Computed values

* slab model of the orthorhombic Pca21 ZrO<sub>2</sub> (111) surface (free-standing, 3 cation layers), polar axis [001], F-substituted surfaces, 4 O per 46 Å² on each face exchanged for 2 F apiece: r2SCAN+rVV10 (remark: not checked against measurements; includes the effect of the field from its faces' net charge; it may have no barrier to the lower form; only metastable) E<sub>rel</sub> with respect to the lowest minimum located for this film 69 meV per cation
* slab model of the orthorhombic Pca21 Hf<sub>0.5</sub>Zr<sub>0.5</sub>O<sub>2</sub> (010) surface (free-standing, 6 cation layers), polar c axis, alternating Hf and Zr planes, under +1.5% biaxial strain, clean surfaces: r2SCAN+rVV10 (remark: not checked against measurements; it may have no barrier to the lower form; only metastable) E<sub>rel</sub> with respect to the lowest minimum located for this film 46 meV per cation